First-principles data

DFT-r2SCAN gives a free-standing 0.21 nm thick (11-20) film of Al3Ir (P63/mmc) (1 atomic layer) (remark: this method missed its lab check on elements' work functions; partly reconstructed from the ideal cut) a work function of 4.78 eV.